{"compound": "Ge(111) capped by a monolayer of F, one on each topmost Ge", "system": "etch step Br2(g) → Br (on a further Ge) + Br (on the site's own Ge), with the surface's Ge-Ge and Ge-Ge (the named bond) parted (the first reaction of Br2 near the Ge-Ge back bond of (*Ge)2GeF2; once the site has reacted with 1 F2), 1.25 nm² cell", "method": "HSE06-D3(BJ)//r2SCAN+rVV10", "remark": "not checked against measurements; an adsorbed atom starts beneath the surface", "reactant adsorption energy before reaction (negative means binding) [eV]": -0.29, "product energy with respect to the separated reactants [eV]": -0.61}
{"compound": "β-silicon nitride", "system": "interstitial iridium, charge +2, spin 1/2, about Ci symmetry, nucleus: Ir with 6 N at 2.26 to 2.54 Å, part of the defect and with the most spin", "method": "HSE", "remark": "transition-metal guests' couplings missed their lab check; much of the isotropic part may be the PAW potential's error; the PAW potential made test molecules' isotropic parts too large; the orbital term is left out, and may be large; the isotropic part lacks core polarization; in a test radical the isotropic part was over 25% off the all-electron value", "¹⁹³Ir A-tensor principal component of least magnitude [MHz]": 8.93, "intermediate-magnitude principal value of the ¹⁹³Ir hyperfine tensor [MHz]": -15.7, "largest-magnitude principal component of the Ir-193 HFC tensor [MHz]": 45.1}
{"compound": "a bilayer of SnSSe (S-Sn-Se from the bottom) on PtSe2 in AbC AbC stacking", "system": "sites lettered from the bottom, anions in capitals, strained to a common lattice", "method": "DFT-LDA", "remark": "not checked against measurements; rough, as the gap is nearly or fully closed", "valence band maximum with respect to the top-surface vacuum level [eV]": -5.277, "conduction band minimum relative to the top vacuum level [eV]": -5.158}
{"compound": "rutile titania", "space_group": "P4_2/mnm", "system": "palladium dopant on a titanium site, net spin 1 μB at charge -1 and 2 μB at charge -2", "method": "HSE", "remark": "a lower electronic state was found; depends on the cell's size; the host also self-traps holes; such energies were too low in their lab check", "vertical transition energy for radiative hole capture, initial charge state -2 [eV]": 0.92, "vertical absorption energy for exciting a valence band electron to the defect at charge -1 [eV]": 3.25}
{"compound": "reactant complex of the gas-phase reaction Ru(C2H5)Cp(CO)2 + Si(CH3)(OSiH3)3 → Ru(C2H5)(CH3)(CO)2 + Si(OSiH3)3(cyclo[CHCHCHCHCH])", "system": "singlet; second reactant: a molecular model of a methyl; surface modeled: a low-k organosilicate", "method": "ωB97X-D3(BJ)", "ΔS with respect to the free reactants at 298 K and 1 bar [J/(mol K)]": -180.6, "Hirshfeld partial charge summed over the first reactant's atoms [e]": 0.03}
{"compound": "Si–Si bond oxidation by H2O2 in the presence of HCl in water (Si(SiH3)3-SiH3 cluster model of Si)", "system": "3 further explicit waters, etchant at 1 mol/L, its parts already together, one-step oxidation", "method": "ωB97M-V/C-PCM//B3LYP-D4", "remark": "this method missed its lab check; the change with temperature is unreliable", "base-10 logarithm of the per-bond Eyring rate in s⁻¹ at 80 °C and a pre-associated etchant concentration of 1 mol L⁻¹": -8.5}
{"compound": "α-germanium monoselenide", "system": "platinum dopant on a germanium site", "method": "DD-RSH-CAM", "nearest-neighbour distance d_NN of Pt (neighbour: Se), charge 0 [Å]": 2.45, "Δr(Pt) from the lattice site, q = 0 [Å]": 1.50, "nearest-neighbour distance d_NN of Pt (neighbour: Se), charge -2 [Å]": 2.46, "Δr(Pt) from the lattice site, q = -2 [Å]": 1.13}
{"compound": "polar orthorhombic Hf0.5Zr0.5O2 (space group Pca2_1) with 6.25% of the cations replaced by Sc and 3.12% of the anions replaced by Cl", "system": "stress-free, one quasi-random Hf15Zr15Sc2O62Cl2 cell, single domain, axis 1 the long one and 3 along the polarization as counted from fluorite", "method": "HSE", "remark": "not checked against measurements", "elastic stiffness coefficient c11 (Voigt notation) [GPa]": 334, "elastic stiffness coefficient c22 (Voigt notation) [GPa]": 383, "elastic stiffness coefficient c33 (Voigt notation) [GPa]": 366, "elastic stiffness coefficient c23 (Voigt notation) [GPa]": 115, "elastic stiffness coefficient c13 (Voigt notation) [GPa]": 83, "elastic stiffness coefficient c12 (Voigt notation) [GPa]": 126}